{"compound": "bare Ru(0001)", "system": "surface Ru atom (bonded to H and 9 Ru; level with the adsorbate-free surface's top heavy atom; one of 7 alike) beside the adsorbed product of the step SiH2* → SiH* + H* (earlier: SiH4 dissociates at its bond to H, then the fragment gives H to the face), coverage 0.99 per nm²", "method": "r2SCAN+rVV10", "remark": "one H had left the Si atom beforehand, which the equation doesn't show; the product may have lower forms", "Ru-H bond distance [Å]": 1.91, "min. Ru-Ru bond distance [Å]": 2.58, "length of the longest ruthenium–ruthenium bond [Å]": 2.71}